Calculated properties

1. hexagonal silica (SiO2) (P6322, hexagonal), under uniaxial strain of -0.8% in the [11-20] direction: DFT (r2SCAN) conduction-band effective mass 0.57 m_e; vs measured: SiO2 (amorphous): electron mass 0.5 m_e (film, tunnelling effective mass, thermally grown thin oxide, Fowler-Nordheim tunnelling)
2. cubic lead hafnate (Pm-3m, cubic): DFT (LDA) conduction-band effective mass 0.26 m_e
3. hexagonal krypton (Kr) (P63/mmc, hexagonal): rVV10 conduction-band effective mass 0.43 m_e; vs measured: Kr (solid, Fm-3m): electron mass 0.5 m_e (from Wannier series of methyl iodide impurity, impurity absorption spectra)
4. tetragonal Sr3Ge2O7 (I4/mmm, tetragonal): TASK conduction-band effective mass 0.42 m_e
5. layered lithium niobite, under uniaxial strain of -3.6% in the [11-20] direction: TASK conduction-band effective mass 1.19 m_e
6. cubic HgBaKSb (P-43m, cubic): DFT (LDA) conduction-band effective mass 0.31 m_e
7. IrAsTe (Pca21), -2.25% uniaxial strain along [010]: DFT (r2SCAN) conduction-band effective mass 0.77 m_e
8. Pb4GeSe4Te (R3m): DFT (PBEsol) (remark: doubtful: the gap is so narrow that the bands may be inverted) conduction-band effective mass 0.12 m_e
9. tetragonal magnesium titanate (MgTiO3) (P4mm, tetragonal): DFT (PBEsol) (remark: doubtful) conduction-band effective mass 0.94 m_e
10. SrGaTaS5 (C2/c): DFT (r2SCAN) conduction-band effective mass 0.22 m_e
11. rhombohedral Sn2Pb3O7 (R-3c, rhombohedral): DFT (PBEsol) conduction-band effective mass 1.24 m_e
12. NiAs-type magnesium telluride (P63/mmc, hexagonal), under uniaxial strain of -0.5% in the [1-100] direction: DFT (r2SCAN) conduction-band effective mass 0.29 m_e
13. hexagonal NaK2P (P63/mmc, hexagonal): DFT (LDA) conduction-band effective mass 0.12 m_e
14. orthorhombic Ga2AlN2P (Imm2, orthorhombic): DFT (r2SCAN) conduction-band effective mass 0.18 m_e
15. rhombohedral ZnPbSSe (R3m, rhombohedral), at the lattice parameters of HgZnSSe: DFT (PBEsol) conduction-band effective mass 0.52 m_e
16. ZrTeBrI (R3m): HSE06+D3(BJ) conduction-band effective mass 0.83 m_e
17. tetragonal ordered AlP0.5Sb0.5 (I-42d, tetragonal): MS1 (remark: doubtful) conduction-band effective mass 0.33 m_e
18. Sn2SiSSe5 (P3m1): r2SCAN+rVV10 conduction-band effective mass 0.50 m_e
19. K2SI3Br3 (Fmm2), +1.6% biaxial strain in the (001) plane: r2SCAN+D3(BJ) conduction-band effective mass 0.32 m_e
20. monoclinic ZnMgTe2O8 (P2, monoclinic), at the lattice parameters of MgZnW2O8: rSCAN conduction-band effective mass 0.32 m_e
21. trigonal AlInScN3 (P3m1, trigonal), under uniaxial strain of -2.4% in the [0001] direction: DFT (r2SCAN) conduction-band effective mass 0.29 m_e
22. tetragonal SnGaCuSe4 (I-4, tetragonal): DFT (PBEsol) conduction-band effective mass 0.06 m_e
23. trigonal Hf2TeSe6 (P-31m, trigonal): r2SCAN+D3(BJ) (remark: doubtful) conduction-band effective mass 0.78 m_e
24. Sn2SeTe, sheet: DFT (LDA) (remark: doubtful) conduction-band effective mass 0.15 m_e
25. orthorhombic ordered In0.5Al0.5S (Pnma, orthorhombic): rev-vdW-DF2 conduction-band effective mass 0.28 m_e
26. monoclinic Sc4Sb2Se9 (Cm, monoclinic): MS-PBEl (remark: doubtful) conduction-band effective mass 0.89 m_e
27. monoclinic BeAs2 (C2/c, monoclinic), at 4 gigapascals: DFT (PBEsol) (remark: doubtful: the gap is so narrow that the bands may be inverted) conduction-band effective mass 0.14 m_e
28. monoclinic LiKCsSb (P21/m, monoclinic): DFT (LDA) conduction-band effective mass 0.17 m_e
29. C2HgN2Se2 (P21/c): TASK conduction-band effective mass 1.19 m_e
30. monoclinic Be3Pb3S2Se4 (Cm, monoclinic), under uniaxial strain of +1.5% in the [010] direction: DFT (r2SCAN) (remark: doubtful) conduction-band effective mass 0.98 m_e
31. triclinic C16H4Cl4N4 (P-1, triclinic): rVV10 conduction-band effective mass 4.00 m_e
32. monoclinic Ga6PAs5 (C2, monoclinic), under uniaxial strain of +2% in the [100] direction: DFT (r2SCAN) conduction-band effective mass 0.06 m_e